Simulation summary

beta-gallium(III) oxide, nitrogen-zinc pair (N_O–Zn_Ga), charge +3, spin 1/2, on the Ga site with 4 O at a mean 1.84 Å and the O site with 3 Ga at a mean 1.91 Å, about Cs symmetry, nucleus: N with 2 O at 1.36 Å, part of the defect and with the most spin / r2SCAN on HSE06 geometries (remark: in a test radical the isotropic part was over 25% off the all-electron value) / isotropic ¹⁴N hyperfine coupling a 56.7 MHz / axial ¹⁴N hyperfine coupling b (A∥ = a + 2b) 40.4 MHz
Ga atom inserted into amorphous WN, relaxation started from the biggest holes in the network, averaged over sites / r2SCAN (remark: this method missed its lab check; a learned potential made the glass; some hops end in hardly any well; the glass settled further at some sites; a lower path may be missing; an estimate, as the glass settled further at some sites; other atoms move most in some hops; single hops understate the barrier to diffusion) / solution energy at the easiest hop's saddle (against bulk Ga) 2.84 eV